## a shorted capacitor of polar (Pca21) HfO2 (001) between Ti-ended TiN(111) electrodes, 8 cation planes thick, rock-salt TiN strained to fit the film, abrupt single-domain model, polarization counted from cubic fluorite, with 1/2 O removed and 1/2 F added for each outermost cation at its top interface, at the top electrode
TASK on r²SCAN+rVV10 geometries results
remark: the same calculation in r2SCAN+rVV10 missed its lab check; includes any change in the interface's bonding
n-type Schottky barrier for P away from the electrode relative to P toward it: 0.44 eV

## Al(CH₃)I* dissociating to Al(CH₃)* + I* on Al/Cu-terminated η2-CuAl(001) (b < c < a)
harmonic transition-state theory on optB88-vdW//rev-vdW-DF2 results
remark: the same calculation in rev-vdW-DF2 missed its lab check on barriers; the saddle has no imaginary mode on a rigid slab
log10 of the forward rate constant in s⁻¹ at 200 °C: 10.0
log10 of the forward rate constant in s⁻¹ at 300 °C: 10.4
log10 of the forward rate constant in s⁻¹ at 400 °C: 10.7
log10 of the reverse rate coefficient in s⁻¹ per surface site at 300 °C, for unit coverages of the reacting species: 9.2

## BN (F-43m), Pd on B's site, with the pure elements as reservoirs
DFT-HSE06 results
remark: a hybrid suits this metal reservoir poorly; not checked against measurements
formation energy (charge -2, Fermi level at VBM): 19.58 eV
formation energy (charge -3, Fermi level at VBM): 25.14 eV

## amorphous In2O3, In atom (bonded to 6 O; 3.87 Å from the defect) at an O vacancy with one H 3.8 Å away (charge -1; as H on metal; the missing O was bonded to 3 In; the metals nearest to the vacant site are In at 1.8 Å, In at 1.9 Å, In at 2.2 Å, In at 3.5 Å and In at 3.5 Å)
DFT-r2SCAN results
remark: not checked against measurements; a learned potential made the glass; it may ionize in a larger cell; metals trap two of the electrons, and in HSE06 such forms are almost never as stable as charge +1; without the cell's charged background, about 0.2 eV higher per unit of positive charge; with the core hole its sign may differ
In 1s binding energy shift in the initial-state approximation, relative to the In mean in the pristine film: -0.10 eV
change in the atom's initial-state In 1s binding energy on introducing the defect: 0.02 eV

## Al₂O₃ (amorphous, bare surface), C atom (bonded to H and 2 C) of intact adsorbed acetylacetone (enol), adsorbed at an areal density of 0.90/nm²
PBEsol ΔSCF on r²SCAN+rVV10 geometries results
remark: one small patch, and a learned potential made the glass; at best metastable, as a reacted form is lower
C 1s binding energy (referenced to the vacuum level of the adsorbate-free surface, calibrated to one measured line): 289.81 eV

## diamond cubic Si (Fd-3m), Br on Si's site, charge +2, 1 unpaired electron, no free-carrier scattering, 1e20 defects/cm³
r²SCAN + T-matrix and Boltzmann transport results
remark: this method missed its lab check on dopants that give free carriers; leaves out scattering by the defect's spin or reorientation; rough, as an atom is too loosely held to be harmonic
mean phonon relaxation rate due to defect scattering at 1 THz: 1.2 ns⁻¹
mean phonon relaxation rate due to defect scattering at 1.5 THz: 100 ns⁻¹
mean phonon relaxation rate due to defect scattering at 2 THz: 38 ns⁻¹
mean phonon relaxation rate due to defect scattering at 3 THz: 130 ns⁻¹
mean phonon relaxation rate due to defect scattering at 4 THz: 160 ns⁻¹
mean phonon relaxation rate due to defect scattering at 6 THz: 100 ns⁻¹

## GaN (gallium nitride), complex of a N self-interstitial and Ga-site Fe, charge -1, spin 3/2, about Cs symmetry, nucleus: Ga with 4 N at 1.89 to 1.96 Å, 3.19 Å from the atom with the most spin, mean of 2 alike
PBEsol on HSE06 geometries results
remark: the isotropic part lacks core polarization
gallium-69 contact hyperfine constant: 14.2 MHz
axial hyperfine coupling constant b of ⁶⁹Ga (with A∥ = a + 2b): -0.66 MHz

## reaction SiCl₂I₂* → SiClI₂* + Cl* on Si-terminated ZrSi₂(021) (axes c < a < b)
optB88-vdW//rev-vdW-DF2 results
remark: not checked against measurements
reaction energy at infinite separation of the adsorbed species: -1.55 eV